Q: What does r2SCAN give for ScZrZn (space group P4/nmm, No. 129)?
A: The formation energy per atom is -0.24 eV per atom.

Task: estimate the HSE06 result for CaMgGe (space group F-43m, No. 216) (remark: doubtful: it includes the strain energy of another functional's geometry).
Answer: formation energy per atom -0.52 eV per atom

Q: What does DD-r2SCANH give for Rb4HgSb2 (space group R-3m, No. 166)?
A: The calculated lowest direct bandgap is 1.893 eV.

Q: What does MS-PBEl give for MoCdInF6 (space group P312, No. 149)?
A: The maximum site-projected spin moment is 2.594 Bohr magnetons.

Q: What does PBEsol give for Pt3Cu (space group P4/mmm, No. 123) (on the lattice of Au3Cu)?
A: The N(E) within ~0.2 eV of E_F is 1.667 states/eV per atom, the average Fermi velocity is 2.758 10⁵ m/s, the Drude plasma energy ħω_p averaged over directions is 6.094 eV, the Drude plasma frequency for light polarized in the basal plane is 6.280 eV, the ω_p ∥ c is 5.704 eV and the directionally averaged resistivity–mean free path product is 5.630 10⁻¹⁶ Ω m².

Task: estimate the PET-OMat-S (machine-learned potential) result for YCuSn (space group P4/nmm, No. 129).
Answer: shear modulus (VRH average) 37.96 GPa, VRH Young's modulus 97.24 GPa, elastic stiffness c11 128.5 GPa, elastic stiffness c12 37.52 GPa, elastic stiffness c13 51.52 GPa and elastic stiffness c33 128.0 GPa

Task: estimate the CAM-B3LYP result for In3AlPAs3 (space group Pmm2, No. 25) (at 2 GPa).
Answer: calculated band gap E_g 3.47 eV

Q: What does SevenNet-l3i5 (machine-learned potential) give for NiRhAl2 (space group P3m1, No. 156) (remark: without LO-TO splitting)?
A: The highest phonon wavenumber at q = 0 (without LO–TO splitting) is 352 cm^-1.

Q: What does r2SCAN give for NiAs-type scandium monotelluride (+3% uniaxial strain along [11-20]) (remark: doubtful)?
A: The average Fermi velocity is 2.788 10⁵ m/s.

Task: estimate the r2SCAN result for Rb2SnCl2Br4 (space group C2/m).
Answer: static k value 6.9

Task: estimate the r2SCAN result for Ti3Mo3Ge2Si (space group P-62m, No. 189) (remark: doubtful).
Answer: electron-phonon resistivity at 300 K 114.9 μΩ cm

Q: What does r2SCAN+D3(BJ) give for LaPtBr (space group P-3m1, No. 164)?
A: The calculated band gap E_g is 1.40 eV.

Q: What does Stillinger-Weber (force field) give for Cd2Zn3S3Se2 (space group R3m, No. 160)?
A: The shear modulus (VRH average) is 33.26 GPa, the VRH Young's modulus is 86.72 GPa, the elastic stiffness c11 is 123.4 GPa, the elastic stiffness c12 is 50.57 GPa, the elastic stiffness c13 is 47.82 GPa and the elastic stiffness c33 is 123.2 GPa.

Task: estimate the PBEsol result for Zr2ZnIn (space group Cmmm, No. 65).
Answer: cell volume per atom 19.6 Å^3/atom

Q: What does PBEsol give for Cu2ZrAs2 (space group P-3m1)?
A: The wavenumber of the lowest-lying optical phonon at the Brillouin zone centre (negative if imaginary) is 81.14 cm^-1.

Task: estimate the MS-B86bl result for BeMg3S4 (space group I-42m, No. 121).
Answer: cell volume per atom 20.8 Å^3/atom